First-principles data

CdPt2Sr2 (Immm, orthorhombic), (011) surface, a half-occupied layer of Cd termination above Pt | r2SCAN | mean in-plane tensile surface stress: 0.6 N/m
Pt2LaBa3O9 (C2/c, monoclinic), (100) surface, a half-occupied layer of O termination above a half-occupied layer of O and O | r2SCAN | mean in-plane tensile surface stress: 0.2 N/m
LiSbS2 (R-3, rhombohedral), (10-11) surface, Sb termination above S | r2SCAN | mean in-plane tensile surface stress: 0.0 N/m
EuC2 (I4/mmm, tetragonal), (110) surface, EuC2 termination above EuC2 | r2SCAN | mean in-plane tensile surface stress: 0.6 N/m
CoFe3 (Cmcm, orthorhombic), (110) surface, 2 Fe termination above FeCo | r2SCAN | mean in-plane tensile surface stress: 2.0 N/m
Ni2NdSi2 (I4/mmm, tetragonal), (103) surface, Ni termination above Si | r2SCAN | mean in-plane tensile surface stress: 0.4 N/m
Tl3Sm (Pm-3m, cubic), (110) surface, a half-occupied layer of Tl termination above SmTl | r2SCAN | mean in-plane tensile surface stress: 1.0 N/m
BiSnK2 (Pbcm, orthorhombic), (010) surface, K termination above Bi | r2SCAN+rVV10 | mean in-plane tensile surface stress: 0.2 N/m
CrO3 (Ama2), (100) surface, ending in half a plane of CrO2 over O | r2SCAN+rVV10 | mean in-plane tensile surface stress: -0.3 N/m
NiHoGe2 (Cmcm, orthorhombic), (001) surface, NiHoGe2 termination above NiHoGe2 | r2SCAN | mean in-plane tensile surface stress: 2.5 N/m
LaMoO4F (C2/m), (110) surface, ending in F over O | r2SCAN | mean in-plane tensile surface stress: 0.1 N/m
IrNiO4 (I41md, tetragonal), (110) surface, 2 O termination above NiIr | r2SCAN | mean in-plane tensile surface stress: 1.5 N/m
Ir2CaGe2 (I4/mmm, tetragonal), (001) surface, a half-occupied layer of Ca termination above Ge | r2SCAN | mean in-plane tensile surface stress: 0.8 N/m
Mn2Nb Laves phase, (0001) surface, a half-occupied layer of Mn termination above Nb | r2SCAN | mean in-plane tensile surface stress: -0.6 N/m
Ti2Pd3 (Cmcm), (110) surface, ending in Pd over Ti and Pd | r2SCAN | mean in-plane tensile surface stress: 1.4 N/m
Ir2La3 (R-3, rhombohedral), (11-26) surface, La3Ir termination above La3Ir4 | r2SCAN | mean in-plane tensile surface stress: 0.7 N/m
Ge2MoO6 (C2/c, monoclinic), (11-1) surface, O termination above Ge | r2SCAN+U | mean in-plane tensile surface stress: -0.5 N/m
SnHgAg2S4 (I-42m, tetragonal), (001) surface, a half-occupied layer of Ag termination above 2 S | r2SCAN+rVV10 | mean in-plane tensile surface stress: 0.2 N/m
Mn3Al2Si3 (P-1), (10-1) surface, ending in MnAl over Si | r2SCAN | mean in-plane tensile surface stress: 0.6 N/m
MgY2Ge2 (P4/mbm, tetragonal), (110) surface, a half-occupied layer of Mg termination above Y | r2SCAN | mean in-plane tensile surface stress: 0.9 N/m
Sn2MgAgTe4 (P2/m, monoclinic), (100) surface, a half-occupied layer of AgMg termination above 2 Te | r2SCAN+rVV10 | mean in-plane tensile surface stress: -0.7 N/m
Sc3Sb2Te (Immm), (001) surface, ending in half a plane of ScTe over Sb | r2SCAN+rVV10 | mean in-plane tensile surface stress: 0.8 N/m
TiBa3O5 (I4/mcm, tetragonal), (112) surface, a half-occupied layer of Ba termination above O | r2SCAN | mean in-plane tensile surface stress: -0.1 N/m
Au11Mn3 (C2/m, monoclinic), (100) surface, 2 Au termination above 2 Au and MnAu | r2SCAN | mean in-plane tensile surface stress: 1.1 N/m